DFT results

According to HSE06, tetragonal NaCd$_{2}$GaO$_{4}$ (I$\bar{4}$2m) has a calculated largest eigenvalue gap in the neighborhood of the Fermi level of 2.456 eV and a calculated energy gap between occupied and unoccupied states of 2.456 eV. According to OFR2, tetragonal ZrPd$_{2}$Ag (P4/mmm) has a density of states N(E) averaged over approximately E$_{F}$ ± 0.4 eV of 0.423 states/eV per atom. According to PET-OMat-S (machine-learned potential), cubic Cs$_{2}$GeBr$_{6}$ (Fm$\bar{3}$m) has a V/N of 38.1 Å^3/atom. According to rVV10, As4Se3SBr4 (Cm) has a calculated VBM–CBM gap of 0.97 eV.